Calculated properties

According to r2SCAN, Bi substituting for Se (site 1 of 2) in CdZn5S4Se2 [Pm] (1 in 4) has an a of 6.900 angstrom, a b-axis length of 3.895 angstrom, a c lattice constant of 9.854 angstrom, an average distance from the dopant site to its 4 nearest neighbors of 2.636 angstrom and a ΔV_atom/V_atom of 2.651 %. According to PBEsol, Nb2MoRu4Ag [P4/mmm] has an a of 4.264 angstrom and a c lattice constant of 6.623 angstrom.